compound  system  method  remark  result
the gas-phase dissociation SiH2(SMe) → SiH2 + SMe  -  PBE0-D3(BJ)//ωB97X-D3(BJ)  not checked against measurements  BDE at 0 K 2.91 eV
a shorted capacitor of polar (Pca21) Hf0.5Zr0.5O2 (001) between Ti-ended TiN(111) electrodes  8 cation planes thick, ordered alloy, rock-salt TiN strained to fit the film, abrupt single-domain model, polarization counted from cubic fluorite  spin-polarized r²SCAN+rVV10 on geometries relaxed without spin  the same calculation in r2SCAN+rVV10 missed its lab check; includes any change in the interface's bonding  change in electron barrier height on polarisation reversal (pointing away from the electrode minus towards it) 0.30 eV